[r²SCAN+rVV10//rev-vdW-DF2] Ir(100) with adsorbed CH2CF2 (remark: the same calculation in rev-vdW-DF2 missed its lab check): chemisorption or physisorption energy (negative if bound) = -1.94 eV, formation energy referenced to gas-phase CH4, HF and H2 = 2.11 eV
[B2GP-PLYP-D3(BJ)//ωB97X-D3(BJ)] gas-phase ion-pair formation e⁻ + Zr(OMe)4(PH3) → Zr(OMe)3(PH3)⁺ + OCH3⁻ + e⁻ (remark: not checked against measurements): thermochemical onset at 0 K = 7.81 eV
[r²SCAN+rVV10] Hf(NEtMe)4 adsorbed on fluorinated bixbyite In2O3(111), with 3.4 bridging F per nm², molecular adsorption, coverage 0.56 nm⁻² (remark: not checked against measurements; a bond of the surface opens): E_slab+ads − E_slab − E_ads,free = -2.92 eV
[PBEsol ΔSCF on r²SCAN+rVV10 geometries] clean (10-10) surface of GaN, W atom (in C6O5W; bonded to 6 C, and to Ga of the surface) of reacted W(CO)6 (split into C6O5W (on Ga and N) and O (on Ga)), adsorbed at an areal density of 1.01/nm² (remark: its lab check passed, but had no case like this; its calibration, in a metal, may not carry over; other products may be lower; less sure for a transition metal in a compound): W 4f7/2 core-level binding energy (CLBE, from the surface's pre-adsorption vacuum level, aligned to one measured peak) = 36.65 eV